Computed values

gallium nitride (GaN), Nb_Ga, charge 0, spin 1, about C3v symmetry, nucleus: Nb with 4 N at 2.06 to 2.16 Å, part of the defect and with the most spin
functional: HSE06
remark: transition-metal guests' couplings missed their lab check; much of the isotropic part may be the PAW potential's error; the PAW potential put a test molecule's isotropic part far off; the orbital term is left out, and may be large
A_iso(⁹³Nb): -187 MHz

gas-phase silylation Co(tmeda)Cl2 + SiHCl3 → Co(SiCl3)(tmeda)Cl + HCl, tmeda: tetramethylethylenediamine
functional: transition-state theory with Eckart tunneling on PBE0-D3(BJ)//ωB97X-D3(BJ)
remark: not checked against measurements
log10 of the high-pressure-limit rate constant (cm³ molecule⁻¹ s⁻¹) at 100 °C: -34.8
log10 of the high-pressure-limit rate constant (cm³ molecule⁻¹ s⁻¹) at 200 °C: -30.7
log10 of the high-pressure-limit rate constant (cm³ molecule⁻¹ s⁻¹) at 300 °C: -28.0
log10 of the high-pressure-limit rate constant (cm³ molecule⁻¹ s⁻¹) at 400 °C: -26.1

outward oxygen transport at the (111)-oriented platinum surface, subsurface (up to 2.15 Å deep) → surface, most stable site of each, for the weakest-bound O at 10.6 atoms/nm² (5/cell), others still adsorbed
functional: RPBE on rescaled rev-vdW-DF2 geometries
remark: not checked against measurements; the layer reconstructs the surface, and other reconstructions may be lower
overall barrier height excluding zero-point energy: 0.89 eV

Au adatom on Ag(110)
functional: r2SCAN+rVV10
distance to the closest Ag atom at the energetically most favorable site: 2.69 angstrom
z_ad − z_top(clean) at the lowest-energy site: 1.21 angstrom
Bader partial charge at the energetically preferred site: -0.35 e
adatom local spin magnetic moment, magnitude, by Hirshfeld analysis at the energetically most favorable site: 0.00 μB

reaction Co(tmeda)Cl2* + Si* → Co(tmeda)Cl* + SiCl* on Si-terminated CoSi2(111) precovered with 16.1 Si per nm², 1.49 nm² cell, tmeda: tetramethylethylenediamine
functional: optB88-vdW//rev-vdW-DF2
remark: the same calculation in rev-vdW-DF2 missed its lab check on clean surfaces' barriers; the barrier may be too low, as DFT didn't follow the whole path; the clean surface was searched harder than the layer; only an estimate, as no saddle converged; a reactant or product has no intact minimum; it binds differently on the clean surface
change in apparent activation energy relative to the clean surface, both measured from the gas phase: 1.17 eV

Zn at the Σ7(321)[-111] symmetric tilt GB in fcc Cu, on Cu sites, solute coverage 1.05 atoms/nm²
functional: r2SCAN
minimum Zn-Cu internuclear distance: 2.49 angstrom
Bader charge of the Zn solute: 0.31 e
change in grain boundary normal expansion with respect to the clean boundary: 0.02 angstrom

the reaction SiH3CH3* → CH3* + SiH3* on Si/Ti-terminated C54-TiSi2(131) (axes a < b < c)
functional: harmonic transition-state theory on optB88-vdW//rev-vdW-DF2
remark: the same calculation in rev-vdW-DF2 missed its lab check on barriers; a lower path, on which other bonds change too, may exist
log10 k_fwd (s⁻¹) at 200 °C: -0.5
log10 k_fwd (s⁻¹) at 300 °C: 1.7
log10 k_fwd (s⁻¹) at 400 °C: 3.2
log10 of the reverse rate constant in s⁻¹ at 300 °C, per site at unit coverages: -0.8
log10 of the reactive sticking probability at 300 °C: -5.3

low-cristobalite SiO2(101) carrying 4.9 single (Q³) SiOH groups per 100 Å², reaction Mg-O-H* + Ti(OMe)4 → Mg-O-Ti(OMe)3* + MeOH (next cycle's ligand exchange; following O-H* + MgCp2 → O-Mg(C5H5)* + CpH and then O-Mg(C5H5)* + H2O → O-Mg(OH)* + CpH; the grafted Mg is bonded to two O and one OH of the surface), A_cell = 1.63 nm²
functional: transition-state theory on RPBE//r2SCAN+rVV10
remark: r2SCAN+rVV10 missed its lab check on barriers; the starting surface has a lower form
common logarithm of the rate coefficient in s⁻¹ for reaction from the adsorbed state at T = 100 °C: 4.1
common logarithm of the rate coefficient in s⁻¹ for reaction from the adsorbed state at T = 200 °C: 5.9
common logarithm of the rate coefficient in s⁻¹ for reaction from the adsorbed state at T = 300 °C: 7.1
common logarithm of the rate coefficient in s⁻¹ for reaction from the adsorbed state at T = 400 °C: 7.9

bare Si(001)-2×1, reaction H2O(g) → OH* + H* (dissociative adsorption) at facing atoms of two dimer rows (bare Si and bare Si), A_cell = 2.36 nm²
functional: transition-state theory on HSE06-D3(BJ)//r2SCAN+rVV10
remark: r2SCAN+rVV10 missed its lab check on barriers; a state with two lone dangling bonds may have a lower, spin-polarized form
log_10 r for barrier crossing from the gas phase (r in s⁻¹ per unoccupied site, p = 1 Torr, T = 400 °C): 2.3
log_10 r for barrier crossing from the gas phase (r in s⁻¹ per unoccupied site, p = 1 Torr, T = 600 °C): 2.4
log_10 r for barrier crossing from the gas phase (r in s⁻¹ per unoccupied site, p = 1 Torr, T = 800 °C): 2.5
log_10 r for barrier crossing from the gas phase (r in s⁻¹ per unoccupied site, p = 1 Torr, T = 1000 °C): 2.6
common logarithm of the rate coefficient in s⁻¹ for reaction from the adsorbed state at T = 400 °C: 6.8
common logarithm of the rate coefficient in s⁻¹ for reaction from the adsorbed state at T = 600 °C: 8.2

HfO2 (polar orthorhombic, No. 29) doped with La and Ta on 6.25% and 6.25% of the cation sites respectively, (001) film, 0% biaxial strain, Hf28La2Ta2O64 SQS cell, homogeneous polarization switching via the tetragonal phase
functional: HSE06 on r2SCAN+rVV10 geometries
remark: not checked against measurements; the tetragonal structure is distorted
polarization reversal barrier: 51.8 meV per formula unit

interstitial Ga near the interface of amorphous HfO2 on amorphous InGaZn4O7, 0.1 Å into the amorphous HfO2 from interface 2, bonded to 5 O at charge +3, bonded to 5 O at charge +1
functional: HISS
remark: one site in one model; the same calculation in HSE06 missed its lab check
U_eff (q = +2): -2.00 eV

aqueous-phase rupture of the Sn–N linkage in SnF3-NHSn(OH)3, a molecular model of surface-oxidised tin nitride, by HF together with H3O⁺, 3 more waters included explicitly, 1 mol dm⁻³ etchant with its components already associated, metal first takes up the new ligand
functional: PBE0-D3(BJ)/SMD//B3LYP-D4
remark: this method missed its lab check; includes the metal's uptake of water; the metal may hold too few waters; forms with a further bridge, which can be much lower, were left out
Gibbs free energy of association of the separated reactants into the reactant complex at 25 °C: -163.2 kJ/mol
ΔG(separated reactants → TS1) for Sn-F formation with 2 H transfers at 25 °C: -118.7 kJ/mol
ΔG of the intermediate vs. separated reactants (bond intact, new ligand other than H2O on the metal, 25 °C): -187.9 kJ/mol
ΔG‡ of the second TS (Sn–N scission with H transfer, 25 °C) measured from the separated reactants: -89.8 kJ/mol
Gibbs free energy of the product complex relative to the separated reactants at 25 °C: -219.3 kJ/mol